crystal & case & method & remark & E$_{ads}$ of the molecule (negative = bound) [eV] \\
\hline
a-SiO$_{2}$ slab with 4.1 surface OH per nm² & MoCl5 adsorbed on a full inhibitor layer of trimethoxy(phenyl)silane (bound by SiPh(OMe)3 + H* → SiC8H11O2* + CH4O; 2.1 per nm²), 1.45 nm² cell & rev-vdW-DF2//r²SCAN+rVV10 & not checked against measurements; one patch of a glass that a learned potential made; the slab has a lower form & -0.57 \\